First-principles data

the gas-phase protolysis Rh(Me-amd)(CO)2 + HCOOH → Rh(HCOO)(CO)2 + HMe-amd, HMe-amd: N,N'-dimethylacetamidine, Me-amd: N,N'-dimethylacetamidinate / ωB97X-D3(BJ) / entropy of reaction at 298 K and 1 bar: 2.3 J/(mol K) / zero-point energy correction to the reaction enthalpy: 2.2 kJ/mol
BaAu2Sn2 in P4/nmm, r2SCAN structure / HSE06 + Boltzmann transport with a constant mean free path (remark: not checked against measurements) / three-axis average of the transverse orbital MR at a field-mean free path product of 100 T nm: 3.3 % / three-axis average of the transverse orbital MR at a field-mean free path product of 1000 T nm: 65 % / ordinary (orbital) longitudinal magnetoresistance averaged over three axes at a field–mean-free-path product of 100 T nm: 1.6 % / ordinary (orbital) longitudinal magnetoresistance averaged over three axes at a field–mean-free-path product of 1000 T nm: 20 %
amorphous oxide of In and Zn in the atomic ratio 5:1, O atom (neighbours Zn at 2.02 Å (which has 5 O), In at 2.13 Å (5 O), In at 2.17 Å (6 O), In at 2.18 Å (6 O); 2.68 Å from the defect) at interstitial H (charge 0; as H on metal; nearest metals In at 2.0 Å, In at 2.1 Å, Zn at 3.1 Å, In at 3.2 Å and In at 3.5 Å) / LAK on r²SCAN geometries (remark: a learned potential made the glass; the structure isn't a minimum in HSE06; this form is never the stable one in HSE06) / contact hyperfine parameter for O-17: -13.1 MHz / principal ¹⁷O hyperfine coupling constant of smallest magnitude: -3.4 MHz / principal ¹⁷O hyperfine coupling constant of intermediate magnitude: -3.6 MHz / ¹⁷O hyperfine principal value (largest in magnitude): -32.3 MHz
the gas-phase reaction YMe3 + NH3 → YMe2(NH2) + CH4 / r²SCAN-D4//PBE0-D3(BJ) (remark: not checked against measurements) / reaction enthalpy at 298 K: -123.7 kJ/mol
reactant complex (RC) of the oxidative addition Ru(CH₂CHCHCH₂)(CO)₂(g) + HI(g) → RuH(CH₂CHCHCH₂)I(CO)₂(g), singlet / ωB97X-D3(BJ) / iodine–hydrogen distance for the bond that the reaction cleaves: 1.62 Å / Mayer bond order (MBO) of the I–H bond cleaved during the reaction: 0.95 / separation of the ruthenium and iodine atoms between which the reaction forms a bond: 2.69 Å / Mayer bond index of the Ru-I bond that the reaction creates: 0.55 / separation of the ruthenium and hydrogen atoms between which the reaction forms a bond: 3.49 Å / Mayer bond index of the Ru-H bond that the reaction creates: 0.00
amorphous SiO₂ surface with an OH density of 4.1 nm⁻², isopropoxodimethylaluminium adsorbed on a full inhibitor layer of (dimethylamino)trimethylsilane (bound by SiMe3(NMe2) + H* → SiC3H9* + C2H7N; 2.8 per nm²), 1.45 nm² cell / rev-vdW-DF2//r²SCAN+rVV10 (remark: not checked against measurements; one patch of a glass that a learned potential made; the slab has a lower form) / energy change on adsorption of the intact molecule (negative if bound): -0.52 eV
amorphous In-Ga-Zn oxide (In:Ga:Zn = 1:3:2), O atom (bonded to 1 In, 1 Ga and 2 Zn at 1.87 to 2.54 Å), defect-free, quenched sample 4 / LAK on r²SCAN geometries (remark: such values missed their lab check; a learned potential made the glass) / electric quadrupole coupling constant C_Q of the O-17 nucleus: -3.70 MHz
reaction Ir(EtCp)(cod)* → Ir(cod)* + (EtCp)* on Ir(111) precovered with 1.2 (EtCp) per nm², 1.61 nm² cell, cod: 1,5-cyclooctadiene / harmonic transition-state theory on optB88-vdW//rev-vdW-DF2 (remark: the same calculation in rev-vdW-DF2 missed its lab check on clean surfaces' barriers; the barrier may be too high, as the path starts above the reactants' lowest state; any barrier to entering the layer is left out; the saddle is mainly another motion than the bond's breaking; may be too fast, as any rise to the separated fragments isn't counted) / log₁₀ of the reaction probability per gas-surface collision at 300 °C, without blocking by the layer: -2.2
Cu substituting for Sc at the coincidence interface of Al₃Sc(111) with N-terminated TiN(111), one solute atom per 0.87 nm², matched at 1:4 surface cells, rotated by 0°, TiN strained by -3.4% and -3.4% / DFT-PBEsol (remark: the same calculation in r2SCAN missed its lab check; an idealized interface, with no sites tried inside the TiN; the conductor would break within itself first) / Δ(2γ_int) per solute atom in the Rice-Wang model, solute on the Al₃Sc fracture surface (negative = embrittling): -0.06 eV
product complex for the gas-phase ligand-exchange reaction MoO₂Br₂ + SiH(CH₃)₃ → MoH(O)₂Br + SiBr(CH₃)₃, singlet / PBE0-D3(BJ)//ωB97X-D3(BJ) (remark: not checked against measurements) / 298 K enthalpy referenced to the isolated reactants: -1.7 kJ/mol
reactant complex of the gas-phase protolysis MoO2Br2 + HN(CH3)2 → MoO2(N(CH3)2)Br + HBr, singlet / PBE0-D3(BJ)//ωB97X-D3(BJ) (remark: not checked against measurements) / 298 K enthalpy referenced to the isolated reactants: -87.0 kJ/mol
Si₂N₂O glass, over 5 cells of 110 atoms / r²SCAN+rVV10 (remark: a learned potential made the glass) / density: 2.83 g/cm³